Relaxed structures from a DFT study of interstitial O near the interface of amorphous SiO2 on monolayer MoS2

They can include metastable forms and reference structures, such as a clean host or a free molecule. Learned potentials proposed many of the starting structures, and made any amorphous part.

A periodic cell (H8Mo16O87S32Si41, charge -1, net moment 1 μB), relaxed in r2SCAN+rVV10:
184
Lattice="12.6898 0 0 0 10.9897 0 0 0 22.2049" pbc="T T T"
S 2.476 2.666 1.579
S 5.647 2.661 1.582
S 8.819 2.654 1.57
S 11.995 2.659 1.565
S 0.895 5.414 1.576
S 4.061 5.407 1.591
S 7.225 5.401 1.585
S 10.406 5.408 1.566
S 11.987 8.15 1.583
S 2.489 8.154 1.615
S 5.646 8.155 1.588
S 8.819 8.161 1.577
S 0.891 10.901 1.58
S 4.059 10.903 1.584
S 7.228 10.9 1.58
S 10.405 10.894 1.569
Mo 0.89 1.746 3.13
Mo 4.061 1.748 3.136
Mo 7.236 1.743 3.135
Mo 10.407 1.74 3.124
Mo 2.474 4.493 3.143
Mo 5.646 4.487 3.145
Mo 8.823 4.485 3.126
Mo 11.992 4.495 3.12
Mo 0.885 7.237 3.143
Mo 7.24 7.238 3.133
Mo 10.401 7.236 3.131
Mo 2.475 9.996 3.149
Mo 5.645 9.99 3.143
Mo 8.817 9.983 3.133
Mo 11.991 9.985 3.133
Mo 4.069 7.233 3.153
S 2.472 2.658 4.695
S 5.65 2.655 4.698
S 8.828 2.656 4.688
S 11.992 2.67 4.665
S 0.877 5.404 4.697
S 4.061 5.4 4.706
S 7.243 5.403 4.691
S 10.403 5.401 4.675
S 2.474 8.157 4.704
S 5.661 8.152 4.694
S 8.819 8.151 4.692
S 11.985 8.154 4.693
S 0.88 10.911 4.698
S 4.06 10.917 4.697
S 7.236 10.905 4.696
S 10.4 10.897 4.676
O 11.006 1.401 7.205
H 11.807 6.805 7.168
H 4.832 8.621 7.169
O 4.622 9.497 7.503
H 10.775 0.551 7.596
O 10.949 4 7.649
O 10.985 6.695 7.658
H 10.196 8.378 7.693
O 9.686 9.203 7.776
O 0.579 2.729 7.906
Si 11.638 2.601 8.081
O 7.2 9.944 8.067
Si 5.665 10.17 8.545
Si 10.843 5.338 8.568
O 5.228 0.726 8.671
O 3.064 2.196 8.838
Si 8.417 9.136 8.782
O 7.989 7.614 9.124
Si 1.515 2.4 9.208
O 9.372 5.395 9.212
O 5.495 3.163 9.449
Si 4.513 1.894 9.52
O 6.694 5.395 9.47
O 12.049 5.274 9.627
O 11.363 2.343 9.675
O 0.888 1.014 9.833
Si 8.07 6.16 9.806
O 5.604 9.516 10.016
O 4.12 5.264 10.071
O 1.715 6.186 10.237
O 8.761 9.841 10.185
O 1.32 3.593 10.295
Si 5.552 4.56 10.252
Si 12.111 1.182 10.541
O 3.748 7.789 10.531
O 11.162 10.859 10.507
Si 0.631 5.035 10.592
Si 3.198 6.322 10.863
O 4.322 1.627 11.107
Si 4.506 9.067 11.105
Si 9.659 10.76 11.129
O 9.02 1.27 11.182
O 3.407 10.233 11.336
O 8.155 6.115 11.42
O 5.798 4.439 11.856
O 10.608 5.977 11.976
O 12.4 1.613 12.069
Si 3.674 0.605 12.184
O 9.113 3.696 12.198
O 0.258 5.2 12.151
O 6.902 2.23 12.448
Si 8.526 2.201 12.42
Si 9.192 5.319 12.377
O 3.232 6.053 12.449
O 5.345 8.809 12.468
O 0.729 10.214 12.515
O 12.526 7.773 12.604
O 9.655 10.15 12.634
O 2.317 1.261 12.757
Si 11.946 6.28 12.859
Si 0.779 0.788 12.972
Si 6.007 3.421 13.098
O 4.72 0.2 13.36
Si 0.743 8.851 13.393
O 2.268 8.284 13.508
Si 5.673 9.9 13.634
O 7.215 10.363 13.621
O 8.967 1.391 13.774
O 4.625 2.957 13.807
Si 2.765 6.75 13.848
O 8.933 5.642 13.924
Si 8.767 10.759 13.867
O 6.897 4.036 14.32
O 11.416 6.343 14.396
O 0.316 0.897 14.5
O 0.211 4.038 14.465
O 1.522 6.009 14.499
O 4.117 6.837 14.768
O 0.178 9.278 14.871
O 5.349 9.204 15.045
Si 9.953 6.182 15.053
Si 4.058 3.106 15.344
O 9.273 10.16 15.264
O 2.891 4.161 15.416
Si 1.298 4.64 15.57
O 9.226 7.538 15.556
Si 0.4 10.711 15.613
Si 4.73 7.904 15.797
O 3.628 1.667 15.927
Si 6.851 3.804 15.929
O 7.649 2.435 16.341
O 5.279 3.667 16.293
O 10.096 5.117 16.264
Si 9.137 8.948 16.327
O 1.875 10.737 16.257
O 0.768 3.244 16.48
O 12.02 0.033 16.749
O 7.554 4.995 16.785
O 5.918 7.308 16.753
O 3.563 8.433 16.785
O 1.235 5.66 16.906
Si 2.826 0.805 17.029
O 7.731 9.138 17.139
O 10.381 8.932 17.336
O 9.792 1.184 17.365
Si 9.043 4.931 17.475
Si 8.519 2.11 17.686
H 3.917 4.944 17.69
Si 11.248 0.791 17.944
Si 6.603 8.236 17.915
O 3.879 10.892 17.857
Si 0.804 2.772 17.998
O 2.003 1.664 18.116
Si 3.814 9.3 18.131
O 9.131 3.514 18.239
Si 1.816 5.405 18.386
O 3.446 5.355 18.422
O 12.101 2.056 18.467
O 9.379 6.083 18.534
H 6.821 0.931 18.567
O 5.351 9.003 18.627
O 7.574 1.464 18.831
O 12.536 8.583 18.808
Si 11.007 9.106 18.813
O 1.157 4.02 18.975
O 2.584 8.953 19.121
O 11.032 10.698 19.147
O 7.39 7.55 19.15
O 1.419 6.591 19.411
Si 1.217 8.175 19.578
Si 8.878 7.124 19.657
O 9.993 8.299 19.806
O 8.757 6.466 21.129
O 0.936 8.583 21.122
H 8.004 5.894 21.301
H 1.687 8.531 21.723

A periodic cell (H8Mo16O87S32Si41, charge -1, net moment 1 μB), relaxed in r2SCAN+rVV10:
184
Lattice="12.6898 0 0 0 10.9897 0 0 0 22.2049" pbc="T T T"
S 0.821 0.011 1.576
S 3.989 0.011 1.571
S 7.162 0.01 1.568
S 10.34 0.004 1.565
S 2.406 2.764 1.569
S 5.581 2.758 1.567
S 8.756 2.751 1.564
S 11.927 2.757 1.564
S 0.825 5.511 1.57
S 3.992 5.504 1.573
S 7.165 5.496 1.567
S 10.344 5.504 1.564
S 11.921 8.249 1.575
S 2.417 8.253 1.6
S 5.579 8.254 1.568
S 8.758 8.262 1.567
Mo 0.823 1.844 3.127
Mo 3.994 1.846 3.122
Mo 7.169 1.841 3.124
Mo 10.341 1.838 3.122
Mo 2.408 4.591 3.132
Mo 5.579 4.586 3.126
Mo 8.758 4.583 3.119
Mo 11.926 4.592 3.12
Mo 0.818 7.336 3.134
Mo 4.003 7.331 3.134
Mo 7.174 7.335 3.113
Mo 10.335 7.334 3.125
Mo 2.408 10.094 3.139
Mo 5.578 10.088 3.128
Mo 8.749 10.081 3.124
Mo 11.924 10.082 3.128
S 0.815 0.017 4.692
S 3.996 0.025 4.684
S 7.165 0.013 4.684
S 10.329 0.003 4.671
S 2.409 2.757 4.686
S 5.582 2.756 4.683
S 8.758 2.754 4.682
S 11.926 2.766 4.666
S 0.816 5.503 4.689
S 3.998 5.5 4.689
S 7.173 5.504 4.675
S 10.335 5.5 4.676
S 5.597 8.246 4.671
S 8.746 8.247 4.679
S 2.41 8.254 4.691
S 11.917 8.251 4.689
O 11.094 1.367 7.206
H 4.653 8.555 7.152
H 11.912 6.773 7.424
O 4.555 9.479 7.395
H 10.863 0.523 7.607
O 10.965 3.954 7.711
H 10.196 8.273 7.694
O 9.665 9.089 7.709
O 11.036 6.638 7.799
O 0.629 2.739 7.931
O 7.166 9.81 7.954
Si 11.693 2.563 8.118
Si 5.64 10.085 8.438
O 5.286 0.666 8.561
Si 10.836 5.26 8.669
Si 8.397 9.065 8.714
O 3.101 2.128 8.851
O 7.994 7.555 9.136
Si 1.548 2.323 9.225
O 9.334 5.317 9.251
Si 4.582 1.816 9.449
O 5.513 3.129 9.383
O 6.62 5.397 9.499
O 0.912 0.907 9.745
O 11.426 2.274 9.701
O 12.016 5.158 9.761
Si 8.032 6.108 9.824
O 5.551 9.368 9.878
O 8.722 9.852 10.077
O 4.045 5.107 10.223
Si 5.528 4.481 10.264
O 1.339 3.486 10.353
O 1.664 6.079 10.432
O 11.169 10.78 10.385
Si 12.171 1.066 10.534
O 3.763 7.625 10.627
Si 0.604 4.882 10.713
O 4.519 1.465 11.019
Si 3.161 6.196 11.019
Si 9.68 10.712 11.023
O 9.063 1.231 11.117
Si 4.529 8.956 11.051
O 3.429 10.114 11.266
O 8.114 6.06 11.441
O 5.833 4.322 11.853
O 12.48 1.453 12.048
O 10.567 5.947 11.999
Si 3.713 0.518 12.06
O 9.137 3.646 12.17
O 0.204 5.004 12.291
O 2.328 1.26 12.368
Si 8.594 2.133 12.379
Si 9.158 5.26 12.381
O 5.429 8.759 12.387
O 0.564 10.079 12.399
O 6.973 2.138 12.459
O 9.684 10.072 12.518
O 3.168 5.98 12.633
O 12.492 7.619 12.733
Si 11.896 6.142 12.907
Si 0.93 0.615 12.975
Si 6.041 3.299 13.083
O 4.72 0.117 13.28
Si 0.643 8.828 13.424
Si 5.742 9.874 13.534
O 7.269 10.374 13.498
O 2.174 8.24 13.573
O 9.079 1.323 13.714
O 4.66 2.778 13.758
Si 8.836 10.694 13.766
O 8.899 5.54 13.939
Si 2.748 6.788 13.98
O 6.853 3.974 14.325
O 0.248 1.116 14.441
O 1.86 10.857 14.355
O 11.423 5.994 14.456
O 1.579 6.035 14.842
O 4.079 6.928 14.911
O 0.033 9.261 14.881
O 5.513 9.178 14.965
Si 9.926 6.033 15.081
O 9.313 10.059 15.151
Si 4.08 2.884 15.279
O 2.879 3.931 15.255
O 9.289 7.452 15.516
Si 0.463 10.759 15.488
Si 4.762 8.053 15.841
O 3.576 1.472 15.858
Si 6.793 3.725 15.927
Si 1.792 4.877 15.961
Si 9.23 8.888 16.248
O 7.643 2.397 16.34
O 5.233 3.471 16.273
O 9.973 5.016 16.337
O 11.778 0.114 16.358
O 0.526 3.945 16.402
O 3.636 8.813 16.727
O 7.412 4.951 16.801
O 1.499 10.896 16.78
O 5.863 7.439 16.887
Si 2.672 0.95 17.101
O 7.844 9.134 17.089
O 10.499 8.864 17.225
O 2.341 5.556 17.34
O 9.666 1.128 17.445
Si 8.884 4.91 17.528
Si 11.227 0.785 17.683
Si 8.422 2.084 17.742
O 2.014 2.256 17.816
Si 0.611 3.1 17.811
Si 6.647 8.418 17.938
O 3.672 0.17 18.115
O 12.035 2.149 18.074
Si 3.849 9.549 18.159
O 8.981 3.505 18.322
O 9.187 6.124 18.526
O 5.443 9.357 18.548
H 6.807 0.772 18.613
O 12.652 8.492 18.731
Si 11.145 9.098 18.682
O 7.411 1.48 18.853
Si 2.014 5.301 18.925
O 11.259 10.702 18.929
O 0.798 4.207 18.989
O 2.72 8.932 19.14
O 7.391 7.795 19.235
H 3.738 3.976 19.387
Si 8.88 7.254 19.64
Si 1.31 8.25 19.608
O 3.338 4.787 19.709
O 1.567 6.655 19.656
O 10.086 8.349 19.689
O 8.818 6.633 21.131
O 0.933 8.842 21.067
H 8.059 6.091 21.36
H 1.635 8.847 21.727

A periodic cell (H8Mo16O87S32Si41), relaxed in r2SCAN+rVV10:
184
Lattice="12.6898 0 0 0 10.9897 0 0 0 22.2049" pbc="T T T"
S 2.4 2.736 1.49
S 5.576 2.73 1.487
S 8.751 2.724 1.486
S 11.922 2.731 1.486
S 0.819 5.481 1.49
S 3.986 5.474 1.49
S 7.16 5.469 1.489
S 10.34 5.475 1.488
S 2.408 8.223 1.508
S 5.575 8.225 1.487
S 8.752 8.235 1.488
S 11.915 8.222 1.492
S 0.812 10.981 1.501
S 3.984 10.975 1.487
S 7.158 10.974 1.486
S 10.334 10.968 1.485
Mo 0.819 1.819 3.05
Mo 3.989 1.818 3.042
Mo 7.163 1.814 3.045
Mo 10.336 1.811 3.044
Mo 5.573 4.559 3.046
Mo 8.753 4.555 3.041
Mo 11.922 4.565 3.042
Mo 0.814 7.309 3.05
Mo 3.993 7.303 3.048
Mo 7.17 7.307 3.035
Mo 10.331 7.308 3.045
Mo 5.572 10.062 3.044
Mo 8.743 10.055 3.044
Mo 11.918 10.056 3.049
Mo 2.403 4.563 3.051
Mo 2.402 10.064 3.054
S 2.406 2.731 4.607
S 5.576 2.729 4.603
S 8.752 2.726 4.603
S 11.922 2.741 4.587
S 0.812 5.478 4.609
S 3.992 5.475 4.607
S 7.167 5.475 4.596
S 10.331 5.474 4.597
S 2.405 8.226 4.606
S 5.587 8.218 4.584
S 8.743 8.222 4.601
S 11.915 8.223 4.607
S 0.812 10.978 4.611
S 3.988 10.985 4.6
S 7.157 10.974 4.603
S 10.323 10.965 4.591
H 4.94 8.72 6.829
O 11.162 1.325 7.126
H 11.81 6.646 7.147
O 4.667 9.486 7.345
H 10.849 0.492 7.495
O 10.996 3.92 7.659
O 11.045 6.603 7.731
H 10.272 8.308 7.679
O 9.748 9.126 7.736
O 0.663 2.706 7.902
Si 11.723 2.526 8.041
O 7.249 9.845 7.988
Si 5.705 10.097 8.419
O 5.325 0.67 8.58
Si 10.856 5.233 8.604
Si 8.469 9.067 8.724
O 3.139 2.147 8.833
O 8.061 7.55 9.112
Si 1.588 2.329 9.192
O 9.365 5.284 9.215
O 5.548 3.112 9.422
O 6.648 5.411 9.44
Si 4.605 1.808 9.456
O 11.44 2.215 9.627
O 12.019 5.128 9.723
O 0.981 0.91 9.768
Si 8.073 6.094 9.779
O 5.574 9.391 9.865
O 8.792 9.806 10.122
Si 5.557 4.51 10.217
O 4.065 5.111 10.187
O 1.349 3.475 10.335
O 1.676 6.079 10.369
O 11.261 10.713 10.414
Si 12.198 1.044 10.462
O 3.769 7.636 10.566
Si 0.618 4.887 10.658
O 4.465 1.439 11.024
Si 3.172 6.209 10.958
Si 4.562 8.939 11.02
Si 9.76 10.669 11.044
O 9.186 1.208 11.115
O 3.458 10.082 11.321
O 8.151 6.028 11.4
O 5.894 4.402 11.809
O 12.479 1.438 12.009
O 10.595 5.983 11.984
Si 3.78 0.472 12.122
O 9.222 3.64 12.177
O 0.234 5.021 12.244
Si 8.671 2.124 12.345
O 7.045 2.16 12.345
O 5.476 8.687 12.343
Si 9.197 5.264 12.359
O 2.407 1.137 12.646
O 3.162 6.018 12.574
O 0.814 10.054 12.571
O 9.781 10.068 12.556
O 12.526 7.635 12.764
Si 0.889 0.656 12.907
Si 11.928 6.14 12.882
Si 6.109 3.314 12.964
O 4.801 0.027 13.311
O 4.705 2.574 13.467
Si 0.696 8.762 13.53
Si 5.814 9.763 13.515
O 7.332 10.291 13.473
O 9.083 1.31 13.702
O 2.165 8.127 13.826
Si 8.874 10.676 13.773
O 8.936 5.546 13.923
Si 2.802 6.643 14.017
O 3.909 3.6 14.159
O 6.795 3.95 14.283
O 0.485 0.891 14.446
O 11.477 5.975 14.436
O 1.7 5.72 14.809
O 4.144 6.777 14.925
O 5.586 9.032 14.928
O 0.036 9.311 14.926
Si 9.975 6.031 15.065
O 9.343 10.082 15.183
O 9.393 7.471 15.51
Si 0.256 10.775 15.608
Si 3.955 3.129 15.751
Si 4.82 7.935 15.83
Si 6.89 3.664 15.873
O 3.371 1.648 15.969
O 7.845 2.403 16.242
Si 1.656 5.009 16.261
O 10.029 5.014 16.317
Si 9.253 8.89 16.269
O 5.418 3.254 16.388
O 11.739 0.31 16.508
O 0.529 3.855 16.545
O 3.079 4.254 16.478
O 1.59 10.743 16.518
O 7.466 4.938 16.705
O 3.672 8.709 16.674
O 5.902 7.352 16.907
Si 2.567 0.874 17.145
O 7.852 9.075 17.09
O 10.521 8.955 17.253
Si 8.911 4.925 17.486
O 1.596 6.07 17.483
O 9.562 1.053 17.68
Si 8.384 2.13 17.762
Si 11.138 0.852 17.904
O 1.745 1.962 18.008
Si 0.542 3.06 17.993
Si 6.654 8.367 17.951
O 3.598 0.046 18.069
Si 3.832 9.428 18.121
O 11.861 2.256 18.284
O 8.985 3.542 18.317
O 9.182 6.177 18.443
O 5.426 9.297 18.52
H 6.637 0.936 18.567
Si 11.132 9.102 18.741
O 7.204 1.684 18.769
H 3.816 4.626 18.781
O 12.638 8.507 18.756
Si 1.787 5.524 19.027
O 0.85 4.18 19.131
O 2.71 8.764 19.081
O 11.281 10.698 19.051
O 7.381 7.779 19.27
O 3.334 5.202 19.38
Si 8.872 7.223 19.639
Si 1.263 8.307 19.696
O 10.065 8.332 19.706
O 1.341 6.712 20.017
O 0.95 9.185 21.013
O 8.849 6.52 21.086
H 8.071 6.023 21.357
H 1.636 9.249 21.684

A periodic cell (H8Mo16O87S32Si41), relaxed in r2SCAN+rVV10:
184
Lattice="12.6898 0 0 0 10.9897 0 0 0 22.2049" pbc="T T T"
S 2.39 2.737 1.471
S 5.567 2.731 1.47
S 8.742 2.726 1.47
S 11.912 2.732 1.47
S 0.809 5.481 1.473
S 3.977 5.475 1.472
S 7.152 5.469 1.473
S 10.331 5.476 1.474
S 2.399 8.22 1.488
S 5.565 8.225 1.469
S 8.743 8.235 1.472
S 11.906 8.222 1.475
S 0.802 10.981 1.484
S 3.974 10.975 1.468
S 7.149 10.975 1.468
S 10.324 10.969 1.469
Mo 0.809 1.82 3.032
Mo 3.979 1.818 3.022
Mo 7.153 1.815 3.027
Mo 10.326 1.812 3.028
Mo 2.394 4.563 3.033
Mo 5.564 4.559 3.029
Mo 8.744 4.556 3.027
Mo 11.912 4.566 3.026
Mo 0.805 7.309 3.032
Mo 3.982 7.303 3.03
Mo 7.161 7.308 3.019
Mo 10.321 7.308 3.029
Mo 2.393 10.062 3.034
Mo 5.563 10.062 3.025
Mo 8.733 10.055 3.027
Mo 11.908 10.055 3.031
S 2.397 2.731 4.588
S 5.565 2.729 4.585
S 8.742 2.726 4.588
S 11.913 2.742 4.571
S 0.803 5.479 4.592
S 3.982 5.475 4.589
S 7.156 5.476 4.58
S 10.322 5.475 4.583
S 2.395 8.227 4.588
S 5.576 8.219 4.566
S 8.734 8.223 4.585
S 11.906 8.223 4.59
S 0.804 10.977 4.592
S 3.977 10.985 4.58
S 7.147 10.974 4.586
S 10.313 10.964 4.574
H 4.956 8.769 6.78
O 11.216 1.298 7.097
H 11.81 6.612 7.197
O 4.686 9.521 7.318
H 10.83 0.494 7.46
O 10.994 3.893 7.671
H 10.274 8.283 7.714
O 11.04 6.571 7.775
O 9.745 9.098 7.765
O 0.673 2.697 7.925
Si 11.733 2.5 8.037
O 7.256 9.831 8.029
Si 5.704 10.063 8.444
Si 10.839 5.193 8.634
O 5.326 0.626 8.683
Si 8.47 9.037 8.757
O 3.137 2.113 8.879
O 8.056 7.518 9.129
Si 1.583 2.301 9.221
O 9.339 5.242 9.23
O 5.535 3.099 9.44
Si 4.602 1.793 9.512
O 6.619 5.392 9.497
O 11.422 2.163 9.611
O 0.974 0.878 9.779
O 11.989 5.071 9.765
Si 8.056 6.064 9.802
O 5.548 9.27 9.842
O 8.797 9.764 10.163
Si 5.539 4.476 10.275
O 4.05 5.087 10.252
O 1.33 3.434 10.375
O 1.647 6.032 10.413
O 11.272 10.666 10.443
Si 12.187 1.012 10.464
Si 0.589 4.841 10.702
O 3.706 7.609 10.658
Si 3.135 6.165 11.022
Si 4.547 8.904 11.036
O 9.23 1.183 11.131
O 4.464 1.483 11.097
Si 9.772 10.633 11.075
O 3.48 10.095 11.287
O 8.143 6.003 11.421
O 5.853 4.31 11.866
O 12.467 1.451 12.003
O 10.591 5.989 12.008
Si 3.775 0.455 12.135
O 9.244 3.626 12.19
O 7.071 2.106 12.307
Si 8.695 2.107 12.348
O 0.204 4.982 12.289
Si 9.199 5.251 12.376
O 5.473 8.683 12.357
O 0.772 10.069 12.536
O 3.109 5.954 12.638
O 9.784 10.047 12.593
O 2.403 1.124 12.663
O 12.555 7.612 12.775
Si 0.872 0.662 12.9
Si 11.922 6.133 12.914
Si 6.126 3.211 13.006
O 4.771 10.986 13.338
Si 0.718 8.774 13.496
Si 5.815 9.756 13.529
O 7.326 10.304 13.472
O 9.092 1.304 13.718
O 4.779 2.579 13.669
O 2.232 8.214 13.717
Si 8.869 10.673 13.795
O 8.916 5.554 13.93
Si 2.785 6.712 14.029
O 6.939 3.835 14.274
O 0.482 0.889 14.442
O 11.448 5.991 14.464
O 1.567 6.003 14.878
O 4.14 6.832 14.914
O 0.08 9.3 14.911
O 3.253 4.031 14.996
O 5.621 9.04 14.954
Si 9.941 6.039 15.078
Si 4.232 2.724 15.189
O 9.314 10.086 15.215
O 9.352 7.476 15.525
Si 0.251 10.768 15.598
O 3.44 1.449 15.75
Si 4.829 7.953 15.848
Si 6.917 3.578 15.873
O 5.403 3.119 16.227
O 7.876 2.346 16.325
O 9.976 5.016 16.327
Si 1.601 5.189 16.269
Si 9.242 8.889 16.296
O 3.127 4.539 16.382
O 11.7 0.28 16.467
O 0.537 3.978 16.535
O 1.555 10.768 16.55
O 7.407 4.869 16.736
O 3.674 8.731 16.679
O 5.899 7.37 16.938
Si 2.627 0.883 17.036
O 7.859 9.085 17.143
O 10.533 8.932 17.255
Si 8.863 4.929 17.501
O 1.612 6.142 17.572
O 9.631 1.086 17.786
O 1.909 2.096 17.819
Si 8.427 2.133 17.848
Si 11.209 0.835 17.901
Si 0.634 3.101 17.932
O 3.616 0.08 18.026
Si 6.644 8.386 17.989
Si 3.829 9.46 18.122
O 12.009 2.211 18.237
O 8.995 3.571 18.367
O 9.109 6.214 18.42
O 5.416 9.324 18.541
H 6.703 0.923 18.676
Si 11.153 9.072 18.742
O 12.634 8.415 18.786
O 7.261 1.681 18.869
H 3.833 4.521 18.85
O 11.373 10.665 19.031
O 0.921 4.168 19.131
Si 1.842 5.526 19.082
O 2.702 8.81 19.088
O 7.355 7.813 19.325
O 3.394 5.186 19.387
Si 8.851 7.24 19.648
Si 1.278 8.299 19.716
O 10.055 8.341 19.705
O 1.427 6.714 20.088
O 0.935 9.2 21.011
O 8.862 6.507 21.079
H 8.088 6.008 21.358
H 1.647 9.413 21.62

A periodic cell (H8Mo16O87S32Si41), relaxed in r2SCAN+rVV10:
184
Lattice="12.6898 0 0 0 10.9897 0 0 0 22.2049" pbc="T T T"
S 0.787 0.108 1.424
S 3.963 0.109 1.411
S 7.141 0.108 1.421
S 10.313 0.103 1.426
S 2.376 2.863 1.417
S 5.56 2.858 1.418
S 8.733 2.853 1.427
S 11.898 2.857 1.426
S 0.793 5.605 1.431
S 3.967 5.598 1.426
S 7.143 5.594 1.436
S 10.325 5.597 1.442
S 5.558 8.346 1.424
S 11.891 8.342 1.437
S 8.735 8.352 1.431
S 2.386 8.343 1.45
Mo 0.797 1.939 2.979
Mo 3.967 1.944 2.965
Mo 7.143 1.938 2.98
Mo 10.315 1.935 2.985
Mo 2.383 4.687 2.985
Mo 5.552 4.683 2.983
Mo 8.735 4.679 2.99
Mo 11.903 4.686 2.991
Mo 0.791 7.431 2.993
Mo 3.974 7.425 2.984
Mo 7.15 7.432 2.98
Mo 10.311 7.429 2.995
Mo 2.38 10.19 2.979
Mo 5.55 10.187 2.974
Mo 8.723 10.178 2.983
Mo 11.898 10.179 2.987
S 0.796 0.111 4.541
S 3.962 0.127 4.519
S 7.133 0.108 4.538
S 10.302 0.099 4.533
S 5.551 2.85 4.534
S 8.729 2.847 4.545
S 2.386 2.852 4.534
S 11.906 2.855 4.53
S 3.97 5.597 4.543
S 7.143 5.598 4.539
S 5.561 8.347 4.522
S 8.722 8.349 4.547
S 2.386 8.356 4.54
S 0.797 5.6 4.551
S 10.313 5.595 4.552
S 11.896 8.35 4.552
H 4.892 9.122 6.633
O 11.393 1.3 7.103
O 4.729 9.894 7.187
H 10.901 0.539 7.431
H 12.103 6.704 7.378
O 11.173 3.91 7.648
H 10.388 8.526 7.657
O 9.826 9.311 7.732
O 11.245 6.608 7.803
O 0.812 2.675 8.016
O 7.285 9.907 7.98
Si 11.866 2.506 8.063
Si 5.74 10.156 8.414
Si 10.985 5.208 8.61
Si 8.52 9.124 8.678
O 5.481 0.679 8.908
O 8.187 7.559 8.896
O 3.232 2.075 9.078
O 9.442 5.262 9.088
Si 1.66 2.246 9.344
O 6.723 5.458 9.352
O 11.471 2.185 9.626
O 5.624 3.16 9.623
Si 8.174 6.131 9.622
O 5.463 9.12 9.626
Si 4.714 1.835 9.717
O 0.979 0.832 9.849
O 12.067 5.035 9.803
O 8.757 9.768 10.143
Si 5.704 4.623 10.292
O 4.198 5.181 10.373
O 11.189 10.721 10.449
Si 12.179 1.009 10.501
O 1.365 3.363 10.5
O 1.716 5.949 10.485
Si 0.636 4.783 10.781
O 3.618 7.66 10.765
Si 4.565 8.924 10.94
O 9.065 1.208 11.135
Si 3.176 6.174 11.126
Si 9.684 10.682 11.068
O 8.295 6.166 11.232
O 3.567 10.171 11.184
O 4.585 1.513 11.297
O 6.246 4.656 11.836
O 10.652 5.957 11.969
O 12.439 1.386 12.062
O 9.187 3.677 12.116
Si 3.793 0.434 12.196
O 5.589 8.744 12.192
Si 9.202 5.313 12.253
Si 8.607 2.173 12.361
O 0.228 4.932 12.363
O 6.986 2.279 12.451
O 2.38 1.083 12.62
O 0.792 10.002 12.583
O 9.713 10.095 12.584
O 3.119 5.961 12.741
O 12.584 7.552 12.829
Si 0.877 0.602 12.927
Si 11.923 6.085 12.948
Si 6.169 3.556 13.011
O 4.532 3.483 13.241
O 4.648 10.813 13.437
Si 5.82 9.694 13.488
O 7.265 10.398 13.48
Si 0.707 8.726 13.566
O 9.054 1.361 13.717
O 8.83 5.634 13.788
Si 8.817 10.728 13.794
O 2.202 8.163 13.88
O 4.466 2.261 14.055
Si 2.748 6.656 14.153
O 6.812 3.941 14.445
O 0.564 0.826 14.492
O 11.354 5.963 14.465
O 5.722 8.801 14.82
O 0.016 9.266 14.947
O 1.571 5.88 14.993
Si 9.818 6.025 15.008
O 4.085 6.73 15.075
O 9.256 10.085 15.194
O 2.744 3.711 15.494
O 9.239 7.453 15.5
Si 3.958 2.695 15.57
Si 0.22 10.724 15.639
Si 4.865 7.912 15.852
Si 6.704 3.643 16.029
O 3.536 1.274 16.173
Si 1.707 4.749 16.153
O 9.791 4.946 16.209
Si 9.181 8.875 16.26
O 11.627 0.281 16.42
O 7.558 2.318 16.444
O 5.15 3.393 16.405
O 0.407 3.859 16.595
O 3.807 8.877 16.622
O 1.46 10.659 16.674
O 7.294 4.874 16.909
O 5.893 7.343 16.985
O 7.824 9.092 17.145
O 10.493 8.875 17.193
Si 2.511 0.726 17.292
Si 8.82 4.87 17.5
O 2.255 5.42 17.533
O 9.475 0.983 17.681
Si 11.059 0.766 17.851
Si 8.311 2.073 17.875
O 1.733 1.975 17.951
Si 0.453 2.988 17.989
Si 6.657 8.353 18.02
Si 3.848 9.357 18.176
O 11.798 2.15 18.259
O 8.99 3.486 18.318
O 9.191 6.119 18.427
O 3.411 10.909 18.36
O 12.658 8.384 18.627
O 5.431 9.271 18.622
Si 11.156 9 18.662
H 6.766 0.831 18.955
O 7.266 1.647 19.033
O 2.754 8.472 18.968
O 11.287 10.597 18.969
Si 1.914 5.18 19.125
O 0.755 4.029 19.188
O 7.416 7.744 19.308
Si 8.908 7.16 19.634
Si 1.277 8.102 19.562
H 3.752 4.006 19.662
O 10.121 8.246 19.67
O 1.338 6.507 19.821
O 3.247 4.772 19.943
O 0.979 8.961 20.893
O 8.896 6.455 21.077
H 8.09 6.032 21.389
H 1.617 8.913 21.616
